compound, system, theory, remark, result
regular O atom near the interface of nitrided SiO2 on the polar faces of 4H-SiC, "0.6 Å into the amorphous SiO2 from interface 2, the C face, (000-1), of 4H-SiC against nitrided SiO2, total charge +1, reaction: H in a bond of the channel → H on the interface's O", r²SCAN, one path at one site in one model; only H's modes are counted; not checked against measurements, "change in forward barrier height due to zero-point energy, for hydrogen -0.097 eV; ZPE correction to the forward barrier (D) -0.068 eV; ΔZPE of the reverse barrier with hydrogen -0.140 eV; ΔZPE‡_rev (D) -0.099 eV; reaction ZPE change, products minus reactants, with ¹H 0.043 eV; ZPE correction to the reaction energy (D) 0.031 eV"
"In-Ga-Zn oxide (amorphous, 4:1:1 metal atomic ratio)", "12 Ga atoms, pristine structure from quench run 7", r²SCAN, not checked against measurements; a learned potential made the glass, "average initial-state Ga 1s binding energy shift of the 9 atoms coordinated by 4 O, relative to the average over all Ga atoms -0.05 eV; average initial-state Ga 1s binding energy shift of the 3 atoms coordinated by 5 O, relative to the average over all Ga atoms 0.15 eV"